Calculated properties

Compound  Space group  Functional  Result
FeIr2Zn  Fm-3m, cubic  DFT-r2SCAN  density 15.60 g/cm³; energy above competing phases -22 meV/atom; cohesive energy 5.34 eV/atom; states at Fermi level 0.28 per eV per atom
potassium hydrogen selenite  P-1, triclinic  r2SCAN+rVV10  density 3.24 g/cm³; energy above competing phases 22 meV/atom; cohesive energy 3.73 eV/atom